Computed values

formula, symmetry, method, result, measured
monoclinic lanthanum thorium oxide (La2Th3O), "C2/m, no. 12", r2SCAN meta-GGA, ρ_calc 9.52 g/cm3; energy relative to the most stable decomposition products 126 meV/atom; E_coh per atom 5.68 eV/atom; DOS at the Fermi level 0.99 per eV per atom, -
Heusler Ni2TiGa, "Fm-3m, no. 225", r2SCAN meta-GGA, ρ_calc 7.87 g/cm3; energy relative to the most stable decomposition products -41 meV/atom; E_coh per atom 4.76 eV/atom; DOS at the Fermi level 0.84 per eV per atom, -
rhombohedral zinc palladium oxide (ZnPdO3), "R-3, no. 148", r2SCAN meta-GGA, ρ_calc 6.89 g/cm3; energy relative to the most stable decomposition products 27 meV/atom; E_coh per atom 3.76 eV/atom, -
trigonal thallium telluride (Tl2Te), "P-3m1, no. 164", r2SCAN+rVV10, ρ_calc 8.60 g/cm3; energy relative to the most stable decomposition products 27 meV/atom; E_coh per atom 2.72 eV/atom, Tl2Te (C2/c): cohesive energy = 2.22 eV per atom (heats of formation)